According to rev-vdW-DF2, CaLaAsS (space group R3m) has a computed E$_{g}$^dir of 1.002 eV.